a-InGaZnO4 at a low density of 5.53 g/cm³, In atom (neighbours O at 2.05, 2.08 and 2.11 Å; H at 2.17 Å; nearest metal Zn at 2.68 Å; 1.96 Å from the defect) with the most spin in its sphere at an O vacancy holding one H (charge 0; as H on metal; the missing O was bonded to 2 In, 1 Ga and 1 Zn; nearest metals Ga at 1.8 Å, In at 2.0 Å, In at 2.5 Å, Zn at 2.6 Å and In at 3.2 Å) by r2SCAN meta-GGA (remark: a learned potential made the glass; this form is never the stable one in HSE06) → integrated s spin density within the atom's PAW sphere 0.132 electrons, p-projected spin density integrated over the atomic PAW sphere 0.093 electrons, d spin density integrated over the atom's PAW sphere 0.005 electrons
amorphous oxide with a metal composition of In:Ga:Zn = 1:2:1, Ga atom (neighbours O at 1.84, 1.92 and 1.93 Å; nearest metal Ga at 2.85 Å; 3.09 Å from the defect) with the most spin in its sphere at an O vacancy holding one H (charge 0; as H on metal; the missing O was bonded to 1 In and 2 Ga; nearest metals Ga at 1.8 Å, Ga at 2.3 Å, Ga at 3.1 Å, In at 3.4 Å and Ga at 3.5 Å) by r2SCAN meta-GGA (remark: a learned potential made the glass; this form is never the stable one in HSE06) → integrated s spin density within the atom's PAW sphere 0.205 electrons, p-projected spin density integrated over the atomic PAW sphere 0.134 electrons, d spin density integrated over the atom's PAW sphere 0.001 electrons